Calculated properties

EuGa2Se4 (space group #70), using the r2SCAN-rVV10 relaxed structure
functional: HISS
theoretical band gap: 2.70 eV